First-principles data

* Sr4BiP2 [I-42d], Sn substituting for Bi (Sn_Bi), 25% Sn: SG4 density of states within about 0.4 eV of the Fermi level 0.668 states/eV per atom
* AuAg2Sn [P4/mmm], neutral missing Ag atom (v_Ag), 32-atom cell: HSE12s density of states within about 0.4 eV of the Fermi level 0.281 states/eV per atom
* Al2Rh2Ni3Ag [P-4m2]: DFT-r2SCAN density of states within about 0.4 eV of the Fermi level 0.714 states/eV per atom, spin polarisation near the Fermi level -47.57 %, largest spin moment on one atom 0.886 μB
* InAuNiSn [P3m1], neutral Ni vacancy (next to 2 Au and 6 Sn), 36-atom cell: GAM density of states within about 0.4 eV of the Fermi level 0.497 states/eV per atom
* RuIr2Cu2Al4 [C2], Au substituting for Ru (Au_Ru), 1 in 4: HSE12 density of states within about 0.4 eV of the Fermi level 0.339 states/eV per atom
* In2Al [C2/c], Ge substituting for Al, 1 in 8: DFT-HSE06 density of states within about 0.4 eV of the Fermi level 0.374 states/eV per atom
* Sr3La3ScSe8 [R-3m], neutral missing Se atom (v_Se) (5-fold site), 30-atom cell: DFT-PBEsol density of states within about 0.4 eV of the Fermi level 0.477 states/eV per atom
* Pt2Cu3 [Pm]: r²SCAN+rVV10 density of states within about 0.4 eV of the Fermi level 0.525 states/eV per atom
* Cr4GeSe8 [F-43m], neutral Ge-on-Se antisite (Ge_Se) (3-fold site), 26-atom cell: DFT-PBEsol density of states within about 0.4 eV of the Fermi level 0.381 states/eV per atom, spin polarisation near the Fermi level 39.65 %, net spin moment of the cell 20.09 μB, largest spin moment on one atom 2.742 μB
* AuIn [P63/mmc], Hg substituting for In (Hg_In), 1 in 16: r²SCAN+SOC density of states within about 0.4 eV of the Fermi level 0.409 states/eV per atom
* Nb2MoCN2 [P3m1], Pb substituting for Nb (Pb_Nb) (next to 3 C and 3 N), 1 in 8: DFT-HSE06 density of states within about 0.4 eV of the Fermi level 0.114 states/eV per atom
* Ta2W [C2/m], Nb substituting for W (Nb_W), 1 in 12: HSE12s density of states within about 0.4 eV of the Fermi level 0.847 states/eV per atom
* YIr2 [P63/mmc], Ta substituting for Y (Ta_Y), 25% Ta: HSE12 density of states within about 0.4 eV of the Fermi level 0.353 states/eV per atom
* ScZr4 [C2/m]: DFT-PBEsol density of states within about 0.4 eV of the Fermi level 1.395 states/eV per atom
* Sr3Zn3Ga [P-1], Cu substituting for Zn (next to 2 Zn), 1 in 12: DFT-PBEsol density of states within about 0.4 eV of the Fermi level 0.685 states/eV per atom
* NbReS4 [P-1], Bi substituting for Nb, 1 in 6: r²SCAN+D3(BJ) density of states within about 0.4 eV of the Fermi level 0.269 states/eV per atom